Calculated properties

ordered Mg0.2Zn0.8S, film, in (11-20) orientation,, film thickness ~8 Å, plane indexed on the ordered lattice, Se replacing the outermost S atoms; revPBE; electron affinity: 3.39 eV
germanium, (111) face, H-capped slab of thickness 13.0 Å; DFT (LDA); electron affinity: 4.15 eV
wurtzite carborundum, (10-10) face, H-capped slab of thickness 16.1 Å; HSE06@PBE; electron affinity: 1.99 eV
w-boron nitride (No. 186), (10-10) face, 4.4-Å-thick slab; hybrid DFT (HSE06); electron affinity: 0.93 eV; vs measured: BN (cubic, F-43m): electron affinity -0.3 eV
monoclinic ordered Cd0.5Zn0.5Cl2 (No. 12), isolated sheet, 1-layer; HSE06@PBE; electron affinity: 3.38 eV
BaSnF4 (P4/nmm), sheet, 2 layers; DFT-PBEsol; electron affinity: 2.30 eV
monoclinic GeSi2 (No. 12), (100) face, H-capped slab of thickness 5.8 Å; hybrid DFT (HSE06); electron affinity: 3.05 eV
orthorhombic ordered InBr0.5I0.5 (No. 38), isolated sheet, 2-layer-thick film; HSE06@PBE (remark: doubtful); electron affinity: 2.99 eV
monoclinic InSb2Se4Br (No. 12), isolated sheet, 2-layer-thick film; DFT (LDA); electron affinity: 4.63 eV
orthorhombic ordered CsGaBr1.5Cl1.5 (No. 42), (110) face, 11.3-Å-thick slab; hybrid DFT (HSE06); electron affinity: 4.41 eV
monoclinic MnPtS4 (No. 10), isolated sheet, 1-layer; DFT-PBE; electron affinity: 5.46 eV
monoclinic In3AlGaN2As3 (No. 8), (010) face, 7.8-Å-thick slab; PBE+D3; electron affinity: 4.29 eV
indium mononitride, (10-10) face, 6.1-Å-thick slab; hybrid DFT (HSE06); electron affinity: 4.37 eV; vs measured: InN (P63mc): electron affinity 5.8 eV
ilmenite-type lithium metaarsenate, (11-20) face, 7.2-Å-thick slab; DFT (LDA); electron affinity: 5.13 eV
HfO2 (P42/nmc), (100) surface, 9.0 Å film; r2SCAN+rVV10; electron affinity: 1.73 eV; vs measured: HfO2 (phase not stated): electron affinity 2.7 eV
monoclinic Te2GeO6 (No. 14), (010) face, 13.8-Å-thick slab; DFT-PBEsol; electron affinity: 4.22 eV